Task: estimate the PET-OMAD-S (machine-learned potential) result for Au in R-3m.
Answer: energy relative to fcc 3.59 meV per atom